Computed values

Compound  Symmetry  System  Functional  Remark  Result
tetragonal Ag9ZnIn2  No. 123  Ag_i⁰, 24-atom simulation cell  r2SCAN meta-GGA  -  N(E) within ~0.4 eV of EF 0.268 states/eV per atom
tetragonal Mg2LaZn4  No. 139  V_Mg⁰, 28-atom simulation cell  rMS-RPBEl  -  N(E) within ~0.4 eV of EF 0.451 states/eV per atom
orthorhombic V12Al3Ge  No. 47  Va_V⁰ (site 3 of 5), 32-atom simulation cell  r²SCAN+SOC  -  N(E) within ~0.4 eV of EF 1.232 states/eV per atom
C15 CaRh2  -  N_i⁰, 24-atom simulation cell  optB88-vdW  -  N(E) within ~0.4 eV of EF 0.902 states/eV per atom
monoclinic AgSnGeSe4  No. 5  -  HSE12  -  N(E) within ~0.4 eV of EF 0.351 states/eV per atom
tetragonal ZrPt2Si2  No. 129  Si_i⁰, 40-atom simulation cell  DFT (PBEsol)  -  N(E) within ~0.4 eV of EF 0.448 states/eV per atom
tetragonal Mg9In2Al  No. 123  Ga_Mg (site 1 of 4), substituted fraction x = 1/36  HSE06 hybrid DFT  -  N(E) within ~0.4 eV of EF 0.352 states/eV per atom
orthorhombic ZrTi2Co2Si3  No. 63  -  BEEF-vdW  -  N(E) within ~0.4 eV of EF 0.795 states/eV per atom
Ag3AsO4  P-43n  -  rMS-RPBEl  doubtful: the average over energy may be far from the value at the Fermi level itself, and can even change the other way  N(E) within ~0.4 eV of EF 0.297 states/eV per atom
TiAl3-type Pd3In  No. 139  Li_In, substituted fraction x = 1/8  r²SCAN+SOC  -  N(E) within ~0.4 eV of EF 0.608 states/eV per atom
triclinic Y6As2PS3  No. 2  V_As⁰, 36-atom simulation cell  r²SCAN+SOC  -  N(E) within ~0.4 eV of EF 0.335 states/eV per atom
Mg4Rh3Ni  R-3m  neutral Rh vacancy (8-fold site), 32-atom cell  HISS  -  N(E) within ~0.4 eV of EF 0.317 states/eV per atom
tetragonal CuCo3Al2  No. 123  -  HSE12s  doubtful: the cell isn't fully relaxed  N(E) within ~0.4 eV of EF 0.279 states/eV per atom; spin polarization near the Fermi level -23.98 %; largest single-site spin moment (m_max) 1.916 μ_B
cubic Y2AuZn  No. 225  Zn_Au⁰, 32-atom simulation cell  DFT (PBEsol)  -  N(E) within ~0.4 eV of EF 0.795 states/eV per atom
hexagonal BaAlGe  No. 194  Ge_Al⁰, 48-atom simulation cell  HSE03  -  N(E) within ~0.4 eV of EF 0.415 states/eV per atom
rhombohedral BaSr2Cu  No. 160  Na_Sr (site 1 of 2), substituted fraction x = 1/14  HSEsol  -  N(E) within ~0.4 eV of EF 0.838 states/eV per atom